Simulation summary

Cs3GdO3 (C2/m) was studied in r2SCAN+rVV10, where its magnetic moment per atom equals 0.00 μB per atom.
MoTeO6 (R-3) was studied in r²SCAN, where its V_zz(O) equals 11.5 ×10²¹ V/m², its η of the EFG at O equals 0.05, its O NQCC (absolute value) equals 7.15 MHz and its position of the highest-frequency peak in the oxygen NQR spectrum equals 2.14 MHz.
Within r²SCAN, orthorhombic Rh2GeP (No. 26) is found to have a 3p-projected electron count per P site in the occupied bands of 3.4 and a DOS-weighted average of E − E_F over occupied P 3p states of -4.92 eV.
tetragonal CaY8 (No. 139) was studied in r²SCAN, where its max. atomic-sphere spin moment m_s equals 0.55 Bohr magnetons.
Within r²SCAN, AcIrBeN (P4/nmm) is found to have an interband ε_2 at 3 eV of 7.7 and an interband ε_2 at 5 eV of 4.8.
rhombohedral Na4Y3PuSe8 (No. 166) was studied in r2SCAN+rVV10, where its volume per atom equals 25.5 Å³/atom.
monoclinic TlSbP2Se6 (No. 4) was studied in r2SCAN+rVV10, where its energy above the convex hull equals 0.0 meV per atom, its energy of cohesion equals 3.11 eV per atom, its mass per unit volume equals 5.29 g/cm^3 and its spin-orbit-corrected formation energy per atom equals -0.243 eV per atom.
Within r²SCAN, rhombohedral La2Pt15Au2 (No. 166) is found to have a hyperbolic spectral bandwidth Δ(ħω) of 0.00 eV and an average interband contribution to Im(ε) in the 800–2500 nm range of 55.
trigonal K2Fe(PO4)2 (No. 147) was studied in r2SCAN+U, where its average spin moment per Fe atom including induced moments equals 4 Bohr magnetons.
Within r²SCAN, orthorhombic CaAg2Ge (No. 36) is found to have a reflectivity for light of wavelength 450 nm of 58 %, a reflectivity for light of wavelength 550 nm of 55 %, a reflectivity for light of wavelength 633 nm of 57 % and a reflectivity for light of wavelength 650 nm of 56 %.
K(O2)F2 (C2/m) was studied in r2SCAN+rVV10, where its dE_g/dP equals -84.4 meV/GPa, its calculated band gap volume deformation potential equals 1.50 eV, its calculated slope of the minimum direct gap vs. ln(V/V_0) equals 1.24 eV, its slope of ln(magnetic moment) vs. ln(volume) equals 0.35 and its bulk modulus −V(∂P/∂V) equals 17.7 GPa.
YbRu2 (P63/mmc) was studied in r²SCAN, where its minimum Ru–Ru interatomic distance equals 2.53 Å and its closest Yb–Ru contact distance equals 3.07 Å.